First-principles data

Compound; Theory; Remark; Result
gas-phase reaction SiHF3 → SiF2 + HF; r²SCAN-D4//PBE0-D3(BJ); the same calculation in ωB97M-V missed its lab check on main-group barriers; one-step enthalpy of activation, 298 K 348.5 kJ/mol
gas-phase abstraction from WF₆ by SiH₃ to form WF₅ and SiH₃F; PW6B95-D3(BJ)//ωB97X-D3(BJ); "the same calculation in ωB97M-V missed its lab check on activation energies; strong spin-orbit coupling is left out"; activation enthalpy at 298 K relative to the separated reactants on the doublet surface 14.8 kJ/mol